formula  symmetry  case  method  remark  result  expt.
In2Ge2O7  C2/m  at 12 GPa  r2SCAN  -  lowest optical phonon frequency at Γ (imaginary shown as negative) -100.3 cm⁻¹; mean electronic dielectric constant ε∞ 3.529; static refractive index n(0) averaged over directions 1.878  -
FePtO3  R-3  -  TASK  not the ground state  magnetization M 0.00 μB/atom  -
sodium indate  I-42d  -  HSE06  doubtful: it relaxed to a cell whose proportions differ from the given one's by over 8%  computed band-gap energy 3.05 eV  NaInO2 (R-3m): band gap 3.9 eV (powder)
Sr2Ga2Al2TeS7  Cm  +2.4% uniaxial deformation along [100], cell otherwise fixed  PBEsol  -  strain energy 2.299 meV per atom; uniaxial stress (+ tensile, − compressive) 1.241 GPa  -
Sr4ZnS5  I4/mmm  -  PBEsol  -  incompressibility 54 GPa  -
In2Al2P3As  Fmm2  -  r2SCAN  -  static dielectric constant ε0 11.3  -
BeCd3Te4  P3m1  -  WC  -  computed band-gap energy 0.84 eV  -
K2AgOBr  P4/mmm  -  GAM  without LO-TO splitting  highest phonon wavenumber at q = 0 (without LO–TO splitting) 500 cm⁻¹  -
AgInGeTe2S2  C2  -  MS-B86bl  -  conduction-band effective mass 0.19 mₑ  -
MgZn2N2  P-3m1  +2% biaxial strain in the (0001) plane  PBEsol  -  volume 11.0 A^3/atom  -
B3AlP3As  Amm2  under 1.5 GPa pressure  HSE06  -  computed lowest direct bandgap 0.739 eV  -
Zr6Zn2AlIn3  I4mm  -  PBEsol  -  E_form -0.36 eV/atom  -
ZnPbPAs  R3m  -  LDA  -  computed band-gap energy 0.00 eV  -
Ag5In  P-62m  -  r2SCAN  without LO-TO splitting  highest phonon wavenumber at q = 0 (without LO–TO splitting) 159 cm⁻¹  -
barium digermanide  P-3m1  -  HISS  -  computed band-gap energy 0.00 eV  BaGe2 (orthorhombic, Pnma): band gap 1.0 eV
MoCo  P4/mmm  at the lattice parameters of MoIr  HSE12s  without LO-TO splitting  highest phonon wavenumber at q = 0 (without LO–TO splitting) 241 cm⁻¹  -
Sc2N  I4_1/amd  -  r2SCAN  -  E_form -1.42 eV/atom  -
Ag2HgPbS2Se2  Fmm2  -  PET-OMat-S (machine-learned potential)  -  incompressibility 44 GPa  -
antiperovskite Mg3NAs  -  -  SevenNet-0 (machine-learned potential)  -  volume 15.3 A^3/atom  -
HfCuGe  P4/nmm  -  OFR2  doubtful: it includes the strain energy of another functional's geometry  E_form -0.53 eV/atom  -
FeZn2Cu  P4/mmm  -  PET-OMat-S (machine-learned potential)  -  incompressibility 114 GPa  -
MoSnS2Se2  Pm  -  rev-vdW-DF2  -  incompressibility 34 GPa  -
Sr2AgAuNi2Si4  C222  -  PBEsol  without LO-TO splitting  highest phonon wavenumber at q = 0 (without LO–TO splitting) 345 cm⁻¹  -
CaTlSeI  R3m  -  AK13  -  mean electronic dielectric constant ε∞ 4.516; static refractive index n(0) averaged over directions 2.125; birefringence n∥ − n⊥ relative to the optic axis 0.032  -